First-principles data

- LaMoN3 (Ama2): r2SCAN effective mass of electrons along the crystallographic a axis 0.31 m_0, electron effective mass along [001] 0.63 m_0, electron effective mass m$_e$* along the b direction 0.93 m_0
- Pb$_4$O(PO$_4$)$_2$ (P2$_1$/c): r2SCAN calculated direct gap E$_g$,dir with spin-orbit coupling included 3.63 eV